Computed values

Sn4Hg2Se3Te3 (Pm) / SCAN+rVV10 / E$_{onset}$ (α = 10 μm⁻¹): 1.090 eV / optical reflectivity at a wavelength of 589 nm: 50.05 % / n(589 nm): 3.682 / 589 nm extinction coefficient: 2.750 / n(193 nm): 1.270 / 193 nm extinction coefficient: 1.764
Al3Ga3N5P (P1) / B1WC / E$_{onset}$ (α = 10 μm⁻¹): 4.602 eV / optical reflectivity at a wavelength of 589 nm: 16.98 % / n(589 nm): 2.402 / 589 nm extinction coefficient: 0.000 / n(193 nm): 2.931 / 193 nm extinction coefficient: 1.221
Zn$_2$SnSeS$_3$ (No. 8) / PBEsol / E$_{onset}$ (α = 10 μm⁻¹): 2.243 eV / optical reflectivity at a wavelength of 589 nm: 26.72 % / n(589 nm): 3.086 / 589 nm extinction coefficient: 0.389 / n(193 nm): 2.269 / 193 nm extinction coefficient: 2.042
CaPb$_3$Mo$_2$O$_{10}$ (No. 25) / HSE06 / E$_{onset}$ (α = 10 μm⁻¹): 3.515 eV / optical reflectivity at a wavelength of 589 nm: 14.65 % / n(589 nm): 2.240 / 589 nm extinction coefficient: 0.000 / n(193 nm): 2.359 / 193 nm extinction coefficient: 1.277
Cu4Zn2SiGeSe8 (Amm2) / r2SCAN / E$_{onset}$ (α = 10 μm⁻¹): 1.633 eV / optical reflectivity at a wavelength of 589 nm: 26.85 % / n(589 nm): 2.999 / 589 nm extinction coefficient: 0.637 / n(193 nm): 2.440 / 193 nm extinction coefficient: 1.700
ordered Sn$_{0.5}$Si$_{0.5}$C$_3$ (No. 82) / HSE12 / E$_{onset}$ (α = 10 μm⁻¹): 4.448 eV / optical reflectivity at a wavelength of 589 nm: 22.52 % / n(589 nm): 2.807 / 589 nm extinction coefficient: 0.000 / n(193 nm): 3.630 / 193 nm extinction coefficient: 1.132
indium sulfide (No. 9) / HSE06 / E$_{onset}$ (α = 10 μm⁻¹): 3.863 eV / optical reflectivity at a wavelength of 589 nm: 16.48 % / n(589 nm): 2.367 / 589 nm extinction coefficient: 0.000 / n(193 nm): 2.598 / 193 nm extinction coefficient: 1.544; vs experimental value: In2S3 (γ, P-3m1): refractive index 3.06 (300 K, As-doped)
CsNa2CuO2 (Fmmm) / r2SCAN / E$_{onset}$ (α = 10 μm⁻¹): 3.298 eV / optical reflectivity at a wavelength of 589 nm: 12.24 % / n(589 nm): 2.076 / 589 nm extinction coefficient: 0.000 / n(193 nm): 1.504 / 193 nm extinction coefficient: 1.131
YBi$_3$Mo$_4$N$_{12}$ (No. 5) / PBEsol / E$_{onset}$ (α = 10 μm⁻¹): 1.826 eV / optical reflectivity at a wavelength of 589 nm: 39.38 % / n(589 nm): 4.178 / 589 nm extinction coefficient: 0.871 / n(193 nm): 1.920 / 193 nm extinction coefficient: 2.230
AgAlSnSe$_4$ (No. 74) / Hartree-Fock / E$_{onset}$ (α = 10 μm⁻¹): 6.625 eV / optical reflectivity at a wavelength of 589 nm: 13.77 % / n(589 nm): 2.180 / 589 nm extinction coefficient: 0.000 / n(193 nm): 2.757 / 193 nm extinction coefficient: 0.002
Sb$_4$As$_2$S$_3$Se$_6$ (No. 2) / HSE06+D3(BJ) / E$_{onset}$ (α = 10 μm⁻¹): 1.448 eV / optical reflectivity at a wavelength of 589 nm: 52.90 % / n(589 nm): 5.324 / 589 nm extinction coefficient: 2.286 / n(193 nm): 0.979 / 193 nm extinction coefficient: 1.776
beta-OsP4 (P-1) / r2SCAN / E$_{onset}$ (α = 10 μm⁻¹): 2.138 eV / optical reflectivity at a wavelength of 589 nm: 42.03 % / n(589 nm): 4.646 / 589 nm extinction coefficient: 0.425 / n(193 nm): 2.297 / 193 nm extinction coefficient: 3.069
PbSi$_2$C$_3$ (No. 156) / r2SCAN / E$_{onset}$ (α = 10 μm⁻¹): 2.714 eV / optical reflectivity at a wavelength of 589 nm: 27.13 % / n(589 nm): 3.164 / 589 nm extinction coefficient: 0.171 / n(193 nm): 3.397 / 193 nm extinction coefficient: 2.434
ordered ZnS$_{0.25}$Te$_{0.75}$ (No. 8) / GW (G0W0@PBE) / E$_{onset}$ (α = 10 μm⁻¹): 3.284 eV / optical reflectivity at a wavelength of 589 nm: 24.87 % / n(589 nm): 2.983 / 589 nm extinction coefficient: 0.129 / n(193 nm): 1.780 / 193 nm extinction coefficient: 2.658
silicon phosphide (No. 58) / r2SCAN0 / E$_{onset}$ (α = 10 μm⁻¹): 2.952 eV / optical reflectivity at a wavelength of 589 nm: 29.17 % / n(589 nm): 3.349 / 589 nm extinction coefficient: 0.000 / n(193 nm): 2.744 / 193 nm extinction coefficient: 2.746
SnSbSe3 (R-3) / r2SCAN0 (remark: doubtful: the run may have ended in a false, metastable or unconverged electronic or spin state) / E$_{onset}$ (α = 10 μm⁻¹): 1.486 eV / optical reflectivity at a wavelength of 589 nm: 39.87 % / n(589 nm): 4.107 / 589 nm extinction coefficient: 1.114 / n(193 nm): 1.470 / 193 nm extinction coefficient: 1.884